First-principles data

crystal & case & theory & remark & result \\
\hline
free-standing (011) slab of polar orthorhombic (Pca21) Hf0.5Zr0.5O2 with 12 cation layers & polar axis [001], Hf planes alternating with Zr planes, adsorbed F⁻ (positive face) and F on O sites (negative face), each at a coverage of 1 per 37 Å² & r2SCAN+rVV10 & not checked against measurements & mean bond length of F bound to 1 cation (at the polarization's positive face) 1.91 Å; mean Bader charge of F bound to 1 cation (at the polarization's positive face) -0.69 e; average bond length d_avg of O coordinated to 2 metal atoms at the surface with positive polarization charge 1.98 Å; average Bader charge of 2-fold coordinated O on the positive polar surface -1.25 e; average bond length d_avg of O coordinated to 3 metal atoms at the surface with positive polarization charge 2.10 Å; average Bader charge of 3-fold coordinated O on the positive polar surface -1.29 e \\
free-standing (111) slab of polar orthorhombic (Pca21) ZrO2 with 5 cation layers & top and bottom surfaces each with 4 adsorbed HF per 46 Å² cell, polar direction c & r2SCAN+rVV10 & not checked against measurements & mean bond length of F bound to 1 cation (at the polarization's negative face) 1.97 Å; mean Bader charge of F bound to 1 cation (at the polarization's negative face) -0.73 e; mean cation–F bond length for 2-coordinate F on the negatively polarized surface 2.13 Å; mean Bader charge on F atoms coordinated to 2 cations on the negatively poled surface -0.77 e; mean cation–O bond length for 3-coordinate O on the negatively polarized surface 2.11 Å; mean Bader charge on O atoms coordinated to 3 cations on the negatively poled surface -1.31 e \\
free-standing (011) slab of polar orthorhombic (Pca21) HfO2 with 8 cation layers & top and bottom surfaces each with 3 adsorbed HF per 37 Å² cell, polar direction c & r2SCAN+rVV10 & not checked against measurements & mean bond length of F bound to 1 cation (at the polarization's negative face) 1.97 Å; mean Bader charge of F bound to 1 cation (at the polarization's negative face) -0.73 e; mean cation–F bond length for 2-coordinate F on the negatively polarized surface 2.09 Å; mean Bader charge on F atoms coordinated to 2 cations on the negatively poled surface -0.77 e; mean cation–O bond length for 3-coordinate O on the negatively polarized surface 2.05 Å; mean Bader charge on O atoms coordinated to 3 cations on the negatively poled surface -1.27 e \\
a free-standing (001) film of 6 cation layers cut from β (C2/m) Ga2O3 & indexed on a 12.2 × 3.0 × 5.8 Å cell, 2×1 cell, with 4 HF taken up on each face per 37 Å² cell & r2SCAN+rVV10 & not checked against measurements & mean bond distance for surface fluorine with 1 nearest-neighbour cation 1.76 Å; average net Bader charge of F with 1 cation neighbor at the surface -0.72 e; average bond length of 2-fold coordinated surface F 1.93 Å; mean Bader charge q_B of μ_2-F at the surface -0.74 e; Bader charge averaged over surface FH species that bind no cation -0.05 e; average bond length of 3-fold coordinated surface O 1.87 Å \\